First-principles data

gas-phase dissociative ionization e⁻ + GeMe3(dmp) → GeMe2(dmp) + CH3⁺ + 2 e⁻, dmp: 3-dimethylaminopropyl; r²SCAN-D4//ωB97X-D3(BJ) (remark: not checked against measurements); thermochemical reaction threshold ΔE(0 K): 13.25 eV